Calculated properties

Mo6AlSi in No. 123; r2SCAN meta-GGA; energy of formation: 0.05 eV/atom
Sr2Pb2Mg2P2BiSb in No. 8; vdW-DF3-opt1 (remark: doubtful: it includes the strain energy of another functional's geometry); energy of formation: -0.60 eV/atom